Calculated properties

Q: What does r²SCAN give for As on Ge's site in rutile GeO2 (P42/mnm) (net spin 1 μB at charge 0 and 0 μB at charge -1) (remark: one charge is never the lowest (negative U); one charge would lose its carrier to a band; such energies were too low in their lab check)?
A: The vertical defect-to-conduction-band transition energy, initial charge -1 is 0.95 eV and the vertical emission energy for radiative capture of a hole by the defect in charge state -1 is 1.55 eV.

Task: estimate the r²SCAN result for an In atom (bonded to 6 O; 3.97 Å from the defect) at an O vacancy (charge 0; the missing O was bonded to 3 Ga; nearest metals Ga at 1.2 Å, Ga at 1.7 Å, Ga at 3.0 Å, Zn at 3.1 Å and Ga at 3.5 Å) in amorphous indium gallium zinc oxide with an atomic ratio of In:Ga:Zn = 1:4:1 (remark: such values missed their lab check, which had only other elements; a learned potential made the glass).
Answer: ¹¹⁵In quadrupolar coupling constant C_Q -163 MHz and quadrupolar asymmetry 0.40

Q: What does RPBE on r2SCAN geometries give for interstitially incorporated Be in amorphous W36Si14N50 (relaxed from the largest voids, mean over sites) (remark: not checked against measurements; a learned potential made the glass)?
A: The dissolution energy relative to bulk Be is -0.67 eV.

Task: estimate the r²SCAN result for interstitially incorporated Rh in amorphous TeO2 (charge +3, mean over cells' lowest sites) (remark: this method missed its lab check; a learned potential made the glass).
Answer: distance between Rh and the closest atom 1.98 Å

Q: What does r2SCAN+rVV10//rev-vdW-DF2 give for the fragmentation of adsorbed SiH2SiH2SiH2 into SiH2SiH2 and SiH2 adspecies on Si-terminated Mo5Si3(110) (remark: the same calculation in rev-vdW-DF2 missed its lab check; the saddle has no imaginary mode on a rigid slab)?
A: The reaction barrier measured from the adsorbed reactant is 0.76 eV.

Q: What does ωB97M-V/SMD//B3LYP-D4 with no outer waters give for aqueous [Zr(C2H3O2)2(H2O)4]²⁺ (dodecahedral, singlet, ligand bound by 4 carboxyl O; ligand, in any protonation state: acetate)?
A: The smallest Wiberg index between zirconium and a coordinated carboxyl oxygen is 0.42, the largest zirconium–carboxyl oxygen Wiberg bond order is 0.44, the smallest Wiberg bond order among the Zr–OH2 bonds is 0.37 and the maximum Zr–OH₂ Wiberg bond index is 0.44.

Task: estimate the HSE06 result for a complex of a Mg-on-Hf substitution and an O monovacancy (Mg(Hf)–V(O)) in ordered Hf0.5Zr0.5O2 (Pc, #7) (an ordered alloy, in its lowest form at each charge) (remark: not checked against measurements).
Answer: defect relaxation volume in charge state -2 at EF = E_VBM -1.0 Å3, charge-state -2 relaxation volume, Fermi level pinned to the conduction band edge -4.5 Å3, dE_f/dε_∥ ((001) biaxial strain, tension positive, charge state -2, EF = E_VBM) 14 meV/% and formation energy strain slope, uniaxial tension ∥ [100], q = -2, EF − E_VBM = 0 48 meV/%

Task: estimate the PBEsol result for Ca5Hf4O13 in the Ruddlesden-Popper structure (stress-free, space group Cmc21, the ideal Ruddlesden-Popper cell's axes a ≤ b) (remark: the same calculation in r2SCAN+rVV10 missed its lab check).
Answer: frequency of the a-polarised soft phonon 176 cm-1, soft TO mode frequency for E ∥ b 176 cm-1, c-axis soft-mode frequency 83 cm-1, ratio of the soft-mode dielectric strength to the ionic permittivity along a 0.16, b-axis soft-mode contribution normalized to the b-axis ionic dielectric constant 0.16 and Δε_soft/ε_ion along c 0.12

Q: What does RPA@PBEsol//r2SCAN+rVV10 give for the reaction O(surface) + 2 HF(g) → 2 F(surface) + H2O(g) on F-modified m-ZrO2(001) with 7.5 nm⁻² bridge-bonded F, after 2:1 F-for-O substitution of 3.7 O nm⁻² (1.07 nm² cell) (remark: not checked against measurements)?
A: The average ΔE of reaction over the coverage range from zero to the present coverage is -1.46 eV.

Q: What does harmonic transition-state theory on optB88-vdW//rev-vdW-DF2 give for the reaction Ru(chd)(CO)3* → Ru(chd)(CO)2* + CO* on Al-terminated RuAl(100) precovered with 16.1 H per nm² (1.61 nm² cell, chd: 1,3-cyclohexadiene) (remark: the same calculation in rev-vdW-DF2 missed its lab check on clean surfaces' barriers; the saddle has no imaginary mode on a rigid slab; the saddle is mainly another motion than the bond's breaking; may be too fast, as any rise to the separated fragments isn't counted)?
A: The log10 of the forward rate constant in s⁻¹ at 200 °C is 6.3, the log10 of the forward rate constant in s⁻¹ at 300 °C is 7.2, the log10 of the forward rate constant in s⁻¹ at 400 °C is 7.8 and the log10 of the reactive sticking probability at 300 °C, assuming no blocking by the layer is 0.0.

Task: estimate the RPBE result for hexagonal Be (P6_3/mmc, #194) (in tension along [2-1-10], other stresses relaxed) (remark: the same calculation in r2SCAN missed its lab check).
Answer: ideal tensile strength (first maximum of the true stress) 20.7 GPa

Task: estimate the r²SCAN result for Zn2SnO4 (P4122) containing 7.7×10²⁰ cm⁻³ substitutional Mo on Sn sites (6.25% site fraction) (periodic array of neutral dopants, at the undoped r2SCAN lattice, no spin-orbit coupling) (remark: not checked against measurements; one dopant per cell can't show mixed charge states).
Answer: free carriers per dopant in the host bands 0.00

Task: estimate the r2SCAN+rVV10 result for the etch step F2(g) → F (on a further Ge and a further Ge) + F (on the site's neighbour Ge), with the surface's Ge-Ge parted (the first reaction of F2 near the Ge-Ge back bond of (*Ge)2(*GeF)GeF) on (2×1)-reconstructed Ge(100) surface with each dimer atom capped by a single F (1.28 nm² cell).
Answer: zero-point energy correction to the barrier relative to the adsorbed reactant -0.02 eV, zero-point energy correction to the TS energy with respect to the isolated reactants 0.00 eV, ZPE correction to the reactant adsorption energy 0.03 eV and ΔZPE_rxn (separated reactants → product) 0.03 eV

Q: What does transition-state theory on HSE06-D3(BJ)//r2SCAN+rVV10 give for the reaction O-H* + TiCl4 → O-TiCl3* + HCl (first ligand exchange) on hydroxylated MgO(111), 13.1 bridging OH/nm² (0.91 nm² cell) (remark: r2SCAN+rVV10 missed its lab check on barriers; a lower path may exist; the path was followed in a higher electronic state; the saddle may be that of another motion)?
A: The lg(k/s⁻¹), intermediate → TS, at 100 °C is 8.4, the lg(k/s⁻¹), intermediate → TS, at 200 °C is 9.2, the lg(k/s⁻¹), intermediate → TS, at 300 °C is 9.7 and the lg(k/s⁻¹), intermediate → TS, at 400 °C is 10.0.

Task: estimate the r²SCAN result for an O atom (bonded to 3 Ga; 2.87 Å from the defect) at an O vacancy holding one H (charge -1; as H on metal; the missing O was bonded to 3 Ga; nearest metals Ga at 2.0 Å, Ga at 2.0 Å, Ga at 2.6 Å, In at 3.2 Å and Ga at 3.3 Å) in amorphous In-Ga oxide (In:Ga = 1:2) (remark: not checked against measurements; a learned potential made the glass; metals trap two of the electrons, and in HSE06 such forms are almost never as stable as charge +1; without the cell's charged background, about 0.2 eV higher per unit of positive charge; with the core hole its sign may differ).
Answer: initial-state O 1s core-level binding energy shift relative to the O average in the defect-free film 0.18 eV and O 1s binding energy shift without final-state effects, relative to the same atom in the absence of the defect -0.08 eV

Q: What does spin-polarized r2SCAN+rVV10 on geometries relaxed without spin give for a polar Pca2_1 Hf0.5Zr0.5O2(001) slab between the Ti faces of two TiC(111) electrodes shorted together (8 cation planes thick, ordered alloy, rock-salt TiC strained to fit the film, abrupt single-domain model, polarization counted from cubic fluorite) (remark: the same calculation in r2SCAN+rVV10 missed its lab check; includes any change in the interface's bonding)?
A: The ΔφBn on switching P from pointing toward the electrode to pointing away from it is 0.45 eV.

Q: What does RPBE ΔSCF on r2SCAN+rVV10 geometries give for a Cl atom (bonded to Si, and to Ir of the surface) of intact adsorbed SiMe2Cl2 on (2×2) phase of fcc-site O on Ir(111) at 1/4 ML coverage (coverage 0.98 per nm²) (remark: not checked against measurements; at best metastable, as a reacted form is lower)?
A: The core-level Cl 2p3/2 binding-energy shift (relative to Cl bonded to Si in gaseous SiMe2Cl2, after adding the adsorbate-free surface's work function) is -0.94 eV.

Q: What does rev-vdW-DF2 give for a MoS2/WS2/WS2 trilayer with AbA CaC AcA stacking (bottom to top) (sites lettered from the bottom, anions in capitals, strained to a common lattice) (remark: not checked against measurements; this method probably binds layers somewhat too strongly)?
A: The interlayer binding energy Eb per interface is 22.65 meV/Å².

Q: What does r²SCAN give for a Cu-on-Zn substitution (Cu(Zn)) in cubic ordered ZnSe0.25S0.75 (P-43m, #215) (an ordered alloy) (remark: this charge state isn't settled)?
A: The Q_Bader(Cu), q = +1 is 0.72 e.

Q: What does LC-ωPBE-D3(BJ)/SMD//B3LYP-D4 give for the aqueous cleavage of the Ge-Si bond of Ge(OH)2-Si on an edge of a ten-atom cage cut from silicon and capped with H, as on a (100) face, with Si elsewhere (a cluster model of SiGe) by HF (3 further explicit waters, etchant at 1 mol/L, associative path) (remark: this method missed its lab check; no saddle was found, so a constrained structure stands in for it)?
A: The Gibbs energy at 25 °C of the second transition state, where the germanium–silicon bond breaks, referenced to infinitely separated reactants is 149.4 kJ/mol.

Q: What does ωB97X-D3(BJ) (ωB97X-V for some structures) give for the product complex of the gas-phase ligand exchange WH2Cl3 + AlH3 → WH3Cl2 + AlH2Cl (doublet) (remark: a structure keeps a stray imaginary mode)?
A: The ΔS with respect to the free reactants at 298 K and 1 bar is -156.5 J/(mol K).

Task: estimate the LAK on r2SCAN geometries result for an O atom (bonded to 2 Ga and 1 Zn; 2.65 Å from the defect) at an O vacancy (charge +2; the missing O was bonded to 2 Ga and 2 Zn; nearest metals Ga at 2.2 Å, Zn at 2.4 Å, Ga at 2.4 Å, Zn at 2.7 Å and Zn at 2.8 Å) in amorphous oxide of Ga and Zn in the atomic ratio 2:1 (remark: such values missed their lab check; a learned potential made the glass).
Answer: ¹⁷O C_Q 5.87 MHz

Q: What does HSE06 give for interstitial H (H(i)) in cubic Y2O3 (Ia-3, #206) (net spin 1 μB at charge 0 and 0 μB at charge -1, in a metastable form at charge 0) (remark: one charge is never the lowest (negative U); the host also self-traps holes; such energies were too low in their lab check)?
A: The vertical emission energy for radiative capture of a hole by the defect in charge state -1 is 0.54 eV and the vertical hole photoionization energy of the defect in charge state 0 is 3.29 eV.

Q: What does binary-encounter-Bethe (BEB) theory on G0W0 levels//ωB97X-D3(BJ) give for gaseous MoMe6 (name: hexamethylmolybdenum) (remark: not checked against measurements)?
A: The maximum of the total ionization cross section σ_ion(E) for electron collisions is 27.4 Å² and the peak position of the electron-impact ionization cross section is 68 eV.